Q: What does revPBE give for a 2D sheet of WSSe?
A: The electron affinity is 3.69 eV.

Q: What does DFT (PBEsol) give for a 2D sheet of ZrSSe (remark: doubtful)?
A: The electron affinity is 5.19 eV.

Task: estimate the DFT (r2SCAN) result for a 2D sheet of SnSSe (remark: doubtful).
Answer: electron affinity 5.02 eV

Q: What does revPBE give for a 2D sheet of HfTiSiGeTe8 (remark: doubtful)?
A: The electron affinity is 4.00 eV.

Q: What does DFT (LDA) give for a 2D sheet of SnTe (tin(II) telluride)?
A: The electron affinity is 3.61 eV.

Task: estimate the PBE+SOC result for a 2D sheet of MoS2 (molybdenum disulphide).
Answer: electron affinity 4.15 eV

Task: estimate the PW91 result for a sheet of GeBi2Te4 (+1.6% uniaxial strain in its plane, at right angles to a shortest lattice vector).
Answer: electron affinity 4.12 eV

Q: What does PBEsol+U give for a sheet of CuF2 (-1.2% biaxial strain in its plane)?
A: The electron affinity is 5.95 eV.

Task: estimate the DFT (PBEsol) result for a sheet of Bi2Te3.
Answer: electron affinity 4.47 eV

Q: What does HSE06@PBE give for a sheet of BAs?
A: The electron affinity is 3.92 eV.

Q: What does PBEsol+D3 give for a sheet of Zn2PBr (+0.75% uniaxial strain along a shortest lattice vector) (remark: doubtful)?
A: The electron affinity is 3.83 eV.

Q: What does DFT (LDA) give for a sheet of Mn2AsPS6 (+6% biaxial strain in its plane) (remark: doubtful)?
A: The electron affinity is 5.79 eV.

Task: estimate the hybrid DFT (HSE06) result for a 2D sheet of InTe (indium monotelluride) (both in-plane lattice constants changed by +0.5%).
Answer: electron affinity 3.90 eV

Task: estimate the HSEsol result for a sheet of WTe2 (remark: doubtful: the step to a band edge, which was taken from another method's bands, may not hold here).
Answer: electron affinity 3.37 eV

Task: estimate the MS2 result for a 2D sheet of LaLuGeI2 (remark: doubtful).
Answer: electron affinity 4.31 eV

Task: estimate the DFT (PBE) result for a 2D sheet of HfSSe.
Answer: electron affinity 4.94 eV

Task: estimate the revPBE result for a 2D sheet of SbAsN2 (both in-plane lattice constants changed by +0.75%).
Answer: electron affinity 2.87 eV

Q: What does HSE06@PBE give for a 2D sheet of GeSb2Se2Te2 (remark: doubtful)?
A: The electron affinity is 3.85 eV.

Q: What does hybrid DFT (HSE06) give for a 2D sheet of ordered CdSe0.5Te0.5 (remark: doubtful: the step to a band edge, which was taken from another method's bands, may not hold here)?
A: The electron affinity is 4.53 eV.

Q: What does DFT (PBE) give for a 2D sheet of ordered TiSe1.5S1.5 (remark: doubtful)?
A: The electron affinity is 5.15 eV.

Q: What does DFT (PBE) give for a 2D sheet of ordered In0.5Ga0.5S (both in-plane lattice constants changed by +2%) (remark: doubtful)?
A: The electron affinity is 4.74 eV.

Task: estimate the LAK result for a 2D sheet of GaSe (gallium(II) selenide) (both in-plane lattice constants changed by +1.6%).
Answer: electron affinity 4.03 eV

Task: estimate the hybrid DFT (HSE06) result for a 2D sheet of MoTe2 (molybdenum ditelluride).
Answer: electron affinity 3.67 eV

Q: What does HSE06@PBE give for a 2D sheet of PtS2 (platinum(IV) sulfide)?
A: The electron affinity is 4.33 eV.

Q: What does DFT (PBE) give for a 2D sheet of ScTeCl (in-plane uniaxial ε = +3.6%, ⊥ shortest lattice translation)?
A: The electron affinity is 4.81 eV.

Q: What does PW91 give for a 2D sheet of ordered Mg0.5Cd0.5Cl2?
A: The electron affinity is 3.92 eV.

Q: What does DFT (PBEsol) give for a sheet of SbTaC2 (remark: doubtful)?
A: The electron affinity is 5.02 eV.

Task: estimate the DFT (PBE) result for a 2D sheet of mercury tin sulfide HgSnS2 (remark: doubtful).
Answer: electron affinity 4.93 eV

Q: What does HSE06@PBE give for a 2D sheet of lead phosphide PbP?
A: The electron affinity is 4.53 eV.

Task: estimate the PBE0@PBE result for a 2D sheet of AlSe (aluminum monoselenide).
Answer: electron affinity 3.27 eV

Q: What does DFT (PBE) give for a sheet of WMoO6 (+0.8% biaxial strain in its plane) (remark: doubtful)?
A: The electron affinity is 6.80 eV.

Q: What does hybrid DFT (HSE06) give for a sheet of MnI2?
A: The electron affinity is 3.34 eV.